Calculated properties

r2SCAN+rVV10 predicts that the reaction N-H* + TiCl4 → N-TiCl3* + HCl at a full inhibitor layer of acetylacetone (enol) (bound by Hacac + NH2* → C5H7O2* + NH3; 3.4 per nm²), less one molecule per cell, on amorphous Si3N4 with 4.3 NH2 and 4.3 NH per nm² (1.16 nm² cell) (remark: one patch of a glass that a learned potential made; the slab has a lower form) has an interatomic distance between the reacting titanium and nitrogen atoms at the transition state of 1.94 Å, an interatomic distance between the reacting nitrogen and hydrogen atoms at the transition state of 1.95 Å, an interatomic distance between the reacting titanium and chlorine atoms at the transition state of 3.70 Å and an interatomic distance between the reacting hydrogen and chlorine atoms at the transition state of 1.30 Å.
r2SCAN+rVV10 predicts that the reaction Ti(NMe2)4 → Ti(NMe2)3* + NMe2* (Ti(NMe2)4 = tetrakis(dimethylamido)titanium) at a full inhibitor layer of (dimethylamino)trimethylsilane (bound by SiMe3(NMe2) → SiC5H14N* + ½ H2; 1.9 per nm²) on bare Ru(0001) (1.57 nm² cell) (remark: the inhibitors move aside, over an unknown barrier) has an interatomic distance between the reacting titanium and nitrogen atoms at the transition state of 2.44 Å, an interatomic distance between the reacting titanium and ruthenium atoms at the transition state of 2.55 Å and an interatomic distance between the reacting nitrogen and ruthenium atoms at the transition state of 2.20 Å.